Computed values

1. rhombohedral AlBiO3 [R3c]: GW (G0W0 from HSE06) theoretical Eg^dir 4.452 eV
2. SnBrI [Pnma], on the lattice of SnClI: optB88-vdW theoretical Eg^dir 2.253 eV